DFT results

a free-standing (111) film of 5 cation layers cut from non-polar orthorhombic (Pbcn) HfO2 (indexed on a 4.9 × 5.7 × 5.2 Å cell, at -1.5% biaxial strain, bare) was studied in r²SCAN+rVV10 (remark: not checked against measurements), where its longitudinal in-plane stress along the cell's 7.04 Å side in an equally strained bulk crystal (tension taken as positive) equals -5.59 GPa, its bulk stress σ_yy at the same strain (y in-plane and perpendicular to the 7.04 Å cell edge, tension positive) equals -4.25 GPa and its in-plane shear stress along the 7.04 Å cell axis (absolute value, bulk reference at the same strain) equals 1.02 GPa.